Simulation summary

PET-OMAD-S+D3(BJ) (machine-learned potential) predicts that HfZrSn2S8 (P3m1) has an elastic constant C44 of 13.70 GPa and a Poisson's ratio (Hill average) of 0.242.
SevenNet-l3i5 (machine-learned potential) gives TaVCo6 (P-6m2, hexagonal) an elastic constant C44 of 59.30 GPa, a Poisson's ratio (Hill average) of 0.373, a longitudinal speed of sound in a polycrystal of 5.651 km/s, a transverse speed of sound in a polycrystal of 2.544 km/s and an elastic Debye temperature of 378.4 K.
PET-OMAD-S (machine-learned potential) gives TaSiC2 (P3m1, trigonal) (P3m1 order with 38% unlike pairs) an elastic constant C44 of 54.82 GPa, a highest zone-centre vibration of the computed cell of 792.0 cm⁻¹ and an energy relative to the P3m1 order with 25% unlike pairs of 35.26 meV/atom.
PBEsol predicts that Cd3Hg3SSe5 (P3m1, trigonal) has an elastic constant C44 of 12.29 GPa, a Poisson's ratio (Hill average) of 0.375, a longitudinal speed of sound in a polycrystal of 3.268 km/s, a transverse speed of sound in a polycrystal of 1.463 km/s and an elastic Debye temperature of 161.7 K.
PBE gives rock-salt TiN (Fm-3m) an elastic constant C44 of 164.5 GPa, a Poisson's ratio (Hill average) of 0.226, a longitudinal speed of sound in a polycrystal of 9.919 km/s, a transverse speed of sound in a polycrystal of 5.901 km/s and an elastic Debye temperature of 915.9 K. When it is measured, the C44 is 163 GPa (cubic), the Poisson's ratio is 0.222 (ceramic, hot isostatically pressed at 180 MPa, about 99.3% dense, vibrating discs), the longitudinal speed of sound is 9.4 km/s (Brillouin scattering), the transverse speed of sound is 5.72 km/s (Brillouin scattering) and the Debye temperature is 650 K.
PET-MAD-S 1.6+D3(BJ) (machine-learned potential) gives cinnabar (mercury(II) sulfide) (P3_221, trigonal) an elastic constant C44 of 18.20 GPa and a Poisson's ratio (Hill average) of 0.282. When it is measured, the C44 is 21.4 GPa (α (cinnabar), single crystal, constant electric field).
MACE-MPA-0 (machine-learned potential) gives Mn2Ni4TlGa (R-3m, rhombohedral) an elastic constant C44 of 43.71 GPa, a Poisson's ratio (Hill average) of 0.362, a longitudinal speed of sound in a polycrystal of 4.318 km/s, a transverse speed of sound in a polycrystal of 2.005 km/s and an elastic Debye temperature of 282.6 K.
PET-OMat-S+D3(BJ) (machine-learned potential) gives VI2 (vanadium(II) iodide) (P-3m1, trigonal) an elastic constant C44 of 9.65 GPa and a Poisson's ratio (Hill average) of 0.235.
PBE gives face-centered cubic copper an elastic constant C44 of 77.67 GPa. In experiments on it, the C44 is 75.5 GPa.
r2SCAN gives La2PN (P4/mmm) an elastic constant C44 of 49.17 GPa, a Poisson's ratio (Hill average) of 0.243, a longitudinal speed of sound in a polycrystal of 5.447 km/s, a transverse speed of sound in a polycrystal of 3.174 km/s and an elastic Debye temperature of 365.5 K.
PET-OMat-S (machine-learned potential) predicts that RuCoNiSi6 (P3m1, trigonal) has an elastic constant C44 of 47.96 GPa.
SevenNet-l3i5 (machine-learned potential) predicts that Cu2MgSiO4 (P-3m1, trigonal) has an elastic constant C44 of 24.57 GPa.